1. CuGePS in R3m: DFT (r2SCAN) E_form -0.29 eV per atom
2. AgCuInGaTe4 in I-4: HSEsol E_form -0.39 eV per atom
3. Sr2TmTaO6 in Imm2, gap: G0W0, wavelength: 193, thickness: 500: r²SCAN with independent particles and G0W0's gap spread of the absorption onset energy E_onset between polarisations 0.06 eV, linear absorption coefficient at a wavelength of 193 nm 8.54 per μm, maximum theoretical power conversion efficiency (PCE) of a solar absorber layer 500 nm thick 0.0 %, high-frequency dielectric constant ε_∞ in the independent-particle approximation 3.62, Abbe number 46.4
4. honeycomb layered Na3Co2SbO6: hybrid DFT (HSE06) mean atomic volume 11.1 Å³/atom